Simulation summary

Q: What does r2SCAN+rVV10 give for TiO2 (anatase, 16 f.u.) with Al on 1 of the Ti sites and Cl on 1 of the O sites (stress-free P1 structure, lowest-energy arrangement identified) (remark: not checked against measurements)?
A: The mean bond length of Ti is 1.945 Å, the shortest bond of Ti is 1.767 Å, the effective coordination number of Ti is 5.8, the largest displacement of Ti from its ideal site is 0.30 Å, the mean bond length of Al is 1.884 Å and the shortest bond of Al is 1.745 Å.

Task: estimate the optB88-vdW//rev-vdW-DF2 result for adsorbed NO on the (111) surface of molybdenum (supercell area of 1.2 nm²) (remark: the surface itself rearranges).
Answer: mean adsorption energy per adsorbate (negative if bound) (15.8 per nm²) -2.62 eV

Task: estimate the transition-state theory with Eckart tunneling on r2SCAN-D4//ωB97X-D3(BJ) result for the gas-phase reaction CH3C(O)OH + cyclo[OSiH2OSiH2OSiH2OSiH2] → CH3C(O)OSiH2OSiH2OSiH2OSiH2OH (second reactant: a molecular model of a siloxane ring of four Si; surface modeled: silica) (remark: not checked against measurements).
Answer: log10 of the rate constant in cm³ molecule⁻¹ s⁻¹ (100 °C, high-pressure limit) -21.6, log10 of the rate constant in cm³ molecule⁻¹ s⁻¹ (200 °C, high-pressure limit) -20.3, log10 of the rate constant in cm³ molecule⁻¹ s⁻¹ (300 °C, high-pressure limit) -19.5 and log10 of the rate constant in cm³ molecule⁻¹ s⁻¹ (400 °C, high-pressure limit) -18.8

Q: What does ωB97M-V/SMD//B3LYP-D4 give for F⁻ attack in aqueous solution that breaks the Si–Si bond of Si(OH)F-Si on a (100)-type edge of a ten-atom silicon cage passivated with hydrogen (3 added explicit waters, c(etchant) = 1 mol/L, along the associative path) (remark: this method missed its lab check; no saddle was found, so a constrained structure stands in for it)?
A: The electronic energy of the second transition state relative to the separated reactants (Si-Si breaks) is -58.8 kJ/mol.

Q: What does DFT (r2SCAN) give for a pair made of N at an interstitial site and Ge at a substitutional site (N_i–Ge_Si) in Si-I (charge 0, Cs symmetry, local vibrational mode: the highest of 3 found about its light atoms) (remark: further local modes may be missing)?
A: The share of the mode's kinetic energy (on the defect's N) is 0.77, the share of the mode's kinetic energy (on a Si 1.73 Å from the defect's N) is 0.13, the share of the mode's kinetic energy (on a Si 1.76 Å from the defect's N) is 0.06, the share of the mode's kinetic energy (on a Si 1.77 Å from the defect's N) is 0.04 and the angle of the motion from a ⟨111⟩ direction (for the defect's N) is 2 degrees.

Task: estimate the harmonic transition-state theory on r2SCAN+rVV10//rev-vdW-DF2 result for CH3O(a) → CH3(a) + O(a) on the Al-terminated (110) face of Al3Ti (remark: the same calculation in rev-vdW-DF2 missed its lab check on barriers; may include the slab's own magnetism).
Answer: log10 of the forward rate constant in s⁻¹ (200 °C) 5.0, log10 of the forward rate constant in s⁻¹ (300 °C) 6.5, log10 of the forward rate constant in s⁻¹ (400 °C) 7.7 and log10 of the backward rate constant in s⁻¹ (300 °C, per site at unit coverages) -4.2

Task: estimate the ωB97M-V//ωB97X-D3(BJ) result for the gas-phase dissociative ionization e⁻ + RuCpEt(CO)2 → RuEt(CO)2⁺ + Cp + 2 e⁻ (remark: not checked against measurements).
Answer: thermochemical threshold energy at 0 K 10.73 eV

Q: What does scalar-relativistic r2SCAN give for an isolated pair of neutral Si and Pt atoms (lowest electronic state found, positive if the Pt end is positive)?
A: The dipole moment (2 Å apart) is -0.78 D.